Simulation summary

Task: estimate the MACE-MPA-0 (machine-learned potential) result for W$_3$Nb (space group Immm, #71).
Answer: bulk modulus 329 GPa

Q: What does PET-OMAD-S (machine-learned potential) give for AuInSb (space group P3m1)?
A: The bulk modulus is 59 GPa.